Computed values

Within DFT (r2SCAN), ZnMnZrS4 in #74 is found to have a maximum sphere-projected spin moment of 4.27 μ_B and an energy difference E_non-AM − EAM between the most stable non-altermagnetic and altermagnetic orders of -10 meV per magnetic atom.
Ti4CoC2 in #63 was studied in DFT (r2SCAN), where its maximum sphere-projected spin moment equals 0.62 μ_B.
C24H16HgMn2N4S6Sb2 in #2 was studied in r2SCAN+rVV10, where its maximum sphere-projected spin moment equals 4.14 μ_B.
Within DFT (r2SCAN), Ti2AuIn in Pmmm is found to have a maximum sphere-projected spin moment of 0.85 μ_B.
Y4Co2Ga5 in P2/m was studied in DFT (r2SCAN), where its maximum sphere-projected spin moment equals 1.36 μ_B.
Within DFT (r2SCAN), RbK2PbF8 in #10 is found to have a maximum sphere-projected spin moment of 0.48 μ_B.
Within DFT (r2SCAN), Ba3InRu2O9 in #164 is found to have a maximum sphere-projected spin moment of 1.31 μ_B.
Within r2SCAN+U, TiF3 in #65 is found to have a maximum sphere-projected spin moment of 0.72 μ_B.
Within DFT (r2SCAN), MgCo2Ga3 in #63 is found to have a maximum sphere-projected spin moment of 0.96 μ_B.
Within DFT (r2SCAN), ZrV2Ga4 in #139 is found to have a maximum sphere-projected spin moment of 1.43 μ_B.
Within r2SCAN+U, Ag2Co3(P2O7)2 in #2 is found to have a maximum sphere-projected spin moment of 2.65 μ_B.
Within DFT (r2SCAN), Na3RuO4 in #12 is found to have a maximum sphere-projected spin moment of 1.44 μ_B.